Crystal & Space group & Case & Theory & Remark & Result & experimental value \\
\hline
Au2GaSn2 & Cmc21 & - & MS-B86bl & doubtful: it includes the strain energy of another functional's geometry & E_f -0.20 eV/atom & - \\
WRh3 & I4/mmm & - & r2SCAN+SOC & - & density of states N(E) averaged over approximately EF ± 0.2 eV 0.677 states/eV per atom & - \\
Sr2Pt3ZnGe4 & P-4m2 & - & optPBE-vdW & - & density of states N(E) averaged over approximately EF ± 0.4 eV 0.432 states/eV per atom & - \\
In2Ga4AlSb7 & Imm2 & Se(Sb) center (next to 1 Ga and 3 In), 1 in 14 & optPBE-vdW & doubtful & substitutional energy -0.44 eV & - \\
Mg2VO4 & Fd-3m & - & PBEsol+DMFT & - & highest long-lived on-site d-electron moment in the paramagnetic (PM) phase 0.973 Bohr magnetons; largest instantaneous d-shell moment m_inst 1.525 Bohr magnetons & - \\
NbSiSb & P4/nmm & (101) surface, 13.3 Å film & LDA & - & workfunction 4.93 eV & - \\
MgV2O4 & I41/amd & Co(V) center, 1 in 8 & HSE06 & - & density of states N(E) averaged over approximately EF ± 0.4 eV 0.004 states/eV per atom; total spin magnetic moment of the cell 0.000 Bohr magnetons; largest local spin magnetic moment μ_spin 2.664 Bohr magnetons & - \\
Li3TaO4 & P2/c & neutral Li vacancy (site 6 of 6), 48-atom cell & r2SCAN & - & total spin magnetic moment of the cell 1 Bohr magnetons; largest local spin magnetic moment μ_spin 0.177 Bohr magnetons & - \\
Mg2Ga & P63/mmc & - & PET-OMAD-S (machine-learned potential) & - & E_f -0.05 eV/atom & Mg2Ga (P-62c): formation enthalpy = -27.2 kJ/mol (derived from measured fusion and liquid mixing enthalpies, fusion and mixing calorimetry) \\
ordered SrSnZn0.5Cd0.5Sb2 & Cm & - & HSE06 & doubtful: it includes the strain energy of another functional's geometry & SrSnZnSb2–SrSnCdSb2 mixing energy (Cmc21 endmembers as reference) 3.482 meV per atom & - \\
PtAg & P-3m1 & - & r2SCAN & - & density of states N(E) averaged over approximately EF ± 0.2 eV 0.563 states/eV per atom; mean magnitude of the group velocity on the Fermi surface 6.344 10⁵ m/s & - \\
HfZrO & Cmmm & - & r2SCAN & - & cell volume per atom 15.7 Å^3/atom & - \\
TiNb2WCo2 & I4mm & - & PBEsol & - & cell volume per atom 14.4 Å^3/atom & - \\
Sc2W2C3 & C2/m & - & WC & - & density of states N(E) averaged over approximately EF ± 0.2 eV 0.333 states/eV per atom & - \\
Fe3Co2 & I4/mmm & neutral V(Fe) center (next to 4 Co and 4 Fe), 25-atom cell & PBEsol & - & density of states N(E) averaged over approximately EF ± 0.4 eV 0.705 states/eV per atom; electron spin polarization in an energy window around EF -40.59 %; total spin magnetic moment of the cell 53.76 Bohr magnetons; largest local spin magnetic moment μ_spin 2.723 Bohr magnetons & - \\
Ag4Al3 & R3 & - & SOGGA & - & density of states N(E) averaged over approximately EF ± 0.4 eV 0.298 states/eV per atom & - \\